DFT results

Crystal, Space group, Case, Method, Remark, CBM effective mass [m0]
elpasolite Rb2KScF6, No. 225, -, PBEsol, -, 0.52
Br1 Mg2 Sb1, No. 187, -, PBEsol, doubtful: the gap is so narrow that the bands may be inverted, 0.18
Ge1 O8 Si2 Sn1, No. 6, pressure: 7.5 GPa, PBE+D3(BJ), -, 0.32
Cs1 I3 Pb1, No. 221, lattice parameters set to CsPbBr3 values, PBEsol, -, 0.07